DFT results

| formula | space group | experimental value | method | formation energy per atom [eV atom⁻¹] |
|---|---|---|---|---|
| Mg2NbIr3Sb3 | Imm2 | - | r2SCAN | -0.6 |
| B₂CaO₈Si₂ | #62 | - | r2SCAN | -3.0 |
| Ba2AlSbO6 | Fm-3m | - | r2SCAN | -2.7 |
| PtSnZn | #216 | - | r2SCAN | -0.5 |
| BeBr₃Cu | #53 | - | r2SCAN+rVV10 | -0.8 |
| CdF₇HfTl | #63 | - | r2SCAN | -3.2 |
| InScSi | #63 | - | r2SCAN | -0.5 |
| AlILa | #164 | - | vdW-DF-cx | -1.0 |
| HfSeTeTl | #156 | - | r2SCAN+rVV10 | -0.9 |
| S₄SbTl₃ | #217 | - | r2SCAN+rVV10 | -0.4 |
| Pb2(BF4)ClF2 | Cm | - | HSE06+D3 | -2.5 |
| CsPt₅ | #191 | - | PBE | 0.1 |
| ThCu2Sb2 | P-3m1 | - | r2SCAN+rVV10 | -0.4 |
| germanium monoarsenide | #107 | - | r2SCAN | 0.1 |
| Ga2Zr2TeSe | P4mm | - | r2SCAN+rVV10 | -0.9 |
| AcPtSb | F-43m | - | r2SCAN | -1.2 |
| La₂Rh₃Si₅ | #72 | - | r2SCAN | -1.0 |
| BrO₂Sn₂Tl | #63 | - | HSE06+D3 | -1.1 |
| Ba₃Nd₈O₂₀PbPd₄ | #30 | - | HSE06 | -2.6 |
| Ge₂PtRu₄Ti₃ | #166 | - | r2SCAN | -0.7 |
| Ag₂BaS₂ | #164 | - | r2SCAN | -1.1 |
| AsNThZn | #166 | - | HSE06+D3 | -1.3 |
| CsPYb | #129 | - | r2SCAN+rVV10 | -1.0 |
| Cd₃LaP₃ | #62 | - | r2SCAN | -0.6 |
| Al₃GeZr₄ | #25 | - | r2SCAN | -0.6 |
| tribasic sodium phosphate | #114 | Na3PO4 (tetragonal, P-421c): formation enthalpy -1917 kJ/mol, or -2.484 eV/atom (298 K) | r2SCAN | -2.3 |
| TiNbMoB6 | P-6m2 | - | r2SCAN | -0.7 |
| CFPa | #186 | - | r2SCAN | -2.0 |
| YTiSi | P4/nmm | - | r2SCAN | -0.7 |
| F₆InTl | #148 | - | PBEsol | -2.1 |
| orthorhombic calcium hafnium oxide | - | formation enthalpy -433 kcal/mol (298 K) | r2SCAN+rVV10 | -3.7 |
| beta-gallium(II) selenide | - | GaSe (phase not stated): formation enthalpy -145 kJ/mol, or -0.7514 eV/atom (single crystal, 298.15 K, combustion and synthesis calorimetry) | r2SCAN+rVV10 | -0.7 |